DFT results

r2SCAN gives a substitutional sodium impurity at the aluminum site in ordered AlSb₀.₁₂₅As₀.₈₇₅ [F4̄3m] (ordered-alloy host, Wyckoff position 16e, coordinated by 4 As atoms (mean bond length 2.48 Å)) a nearest-neighbor Na-As distance (charge state -1) of 2.69 Å and a Na off-site displacement, q = -1 of 0.13 Å.